First-principles data

According to AM05, fcc Pd (pressurized to 2 GPa) has a calculated E_gap of 0.00 eV. Experimentally, Pd (Fm-3m) at ambient pressure has a band gap of 0 eV (a metal, no gap).
According to B3LYP, hexagonal Li3As (space group P6_3/mmc) (+3% axial strain along [0001] at fixed cross-section) has a calculated E_gap of 1.87 eV.